{"compound": "ZrW3S7Se", "system": "nanosheet", "method": "PBEsol", "density of states within about 0.2 eV of the Fermi level [states/eV per atom]": 0.430}
{"compound": "Fe3CoMn2", "space_group": "Cmmm, orthorhombic", "method": "r2SCAN", "density of states within about 0.2 eV of the Fermi level [states/eV per atom]": 0.764, "spin polarisation near the Fermi level [%]": -33.15, "largest spin moment on one atom [μB]": 3.131}
{"compound": "Ga2CuFe", "space_group": "P4/mmm, tetragonal", "method": "PBEsol+SOC", "density of states within about 0.2 eV of the Fermi level [states/eV per atom]": 0.547, "largest spin moment on one atom [μB]": 1.458, "largest orbital moment on one atom, in size [μB]": 0.067}
{"compound": "WP", "space_group": "P63/mmc", "method": "HSEsol", "density of states within about 0.2 eV of the Fermi level [states/eV per atom]": 0.687, "mean Fermi velocity [10⁵ m/s]": 4.787}
{"compound": "SnPt2Mn", "space_group": "Fm-3m, cubic", "method": "PBEsol", "density of states within about 0.2 eV of the Fermi level [states/eV per atom]": 0.519, "mean Fermi velocity [10⁵ m/s]": 6.458, "spin polarisation near the Fermi level [%]": -23.73, "largest spin moment on one atom [μB]": 3.771}
{"compound": "Ti2I5Br", "space_group": "Amm2, orthorhombic", "system": "+1% isotropic strain within the (001) plane", "method": "LDA", "density of states within about 0.2 eV of the Fermi level [states/eV per atom]": 0.969, "energy relative to the unstrained cell [meV/atom]": 1.609, "mean in-plane stress, positive in tension [GPa]": 0.584}
{"compound": "Pt5CrAs", "space_group": "P4/mmm, tetragonal", "method": "r2SCAN", "density of states within about 0.2 eV of the Fermi level [states/eV per atom]": 0.735, "spin polarisation near the Fermi level [%]": 70.68, "largest spin moment on one atom [μB]": 3.081}
{"compound": "In3Pd4", "space_group": "I4/mmm, tetragonal", "method": "r2SCAN", "density of states within about 0.2 eV of the Fermi level [states/eV per atom]": 0.388}
{"compound": "Nb3TiSi2Sn2", "space_group": "P3m1", "method": "HSE06", "density of states within about 0.2 eV of the Fermi level [states/eV per atom]": 0.348}
{"compound": "Bi3Se4", "space_group": "R-3m, rhombohedral", "method": "LDA", "density of states within about 0.2 eV of the Fermi level [states/eV per atom]": 0.385}
{"compound": "NbLaP2", "space_group": "R-3m, rhombohedral", "system": "constrained to the LaHfP2 lattice", "method": "PBEsol", "density of states within about 0.2 eV of the Fermi level [states/eV per atom]": 0.419, "mean Fermi velocity [10⁵ m/s]": 3.711, "shear modulus (Hill average) [GPa]": 58.80, "Young's modulus (Hill average) [GPa]": 146.0, "elastic constant C11 [GPa]": 163.0, "elastic constant C12 [GPa]": 46.04}
{"compound": "Mo4Al2Nb3", "space_group": "P-3m1, trigonal", "system": "under uniaxial strain of -4.5% in the [1-100] direction", "method": "r2SCAN+rVV10", "density of states within about 0.2 eV of the Fermi level [states/eV per atom]": 0.570}
{"compound": "Ni2Ag2W", "space_group": "C2/m, monoclinic", "system": "-1% isotropic strain within the (001) plane", "method": "mBEEF", "density of states within about 0.2 eV of the Fermi level [states/eV per atom]": 0.368}
{"compound": "InAlGaPdIr2Ta3", "space_group": "Pm, monoclinic", "system": "under uniaxial strain of +1.5% in the [001] direction", "method": "OFR2", "density of states within about 0.2 eV of the Fermi level [states/eV per atom]": 0.449}
{"compound": "NbSn2Te3SSe2", "space_group": "Cm", "method": "optB86b-vdW", "density of states within about 0.2 eV of the Fermi level [states/eV per atom]": 0.333}
{"compound": "InAu2Ag6", "space_group": "Immm, orthorhombic", "system": "constrained to the Cu2Ag6In lattice", "method": "LDA", "density of states within about 0.2 eV of the Fermi level [states/eV per atom]": 0.270}